{"formula": "InGaZnO4 quenched into the amorphous state at 270 K ps⁻¹", "case": "11 O atoms (those within 4 Å of the defect) at interstitial H (charge -1; as H on metal; nearest metals Ga at 1.6 Å, Zn at 2.5 Å, Zn at 2.8 Å, Ga at 3.1 Å and Ga at 3.2 Å)", "xc": "DFT (r2SCAN)", "remark": "not checked against measurements; a learned potential made the glass; usually not the lowest form at this charge; without the cell's charged background, about 0.2 eV higher per unit of positive charge", "mean O 1s binding energy shift in the initial-state approximation, relative to the same atoms without the defect [eV]": -0.15}